Calculated properties

formula  symmetry  system  method  remark  result
monoclinic CaMgN3Nb  C2  -  TPSS  doubtful: the cell and its end members may not have kept one structure  energy of mixing from Ca2NbN3 and Mg2NbN3 in the C2/c structure 66.20 meV/atom
trigonal CaI6KSb  P312  (11-20) slab, 15.7 Å thick film  HSEsol  -  computed band gap 2.98 eV
hexagonal titanium ditelluride  P6_3mc  ultrathin sheet, 1 ML  HSE06+D3(BJ)  doubtful: it includes the strain energy of another functional's geometry  formation energy -0.61 eV/atom
tetragonal BC3Sc3  P4/mmm  (110) slab, 4.7 Å thick film  LDA  doubtful: it includes the strain energy of another functional's geometry  surface energy 1.48 J/m2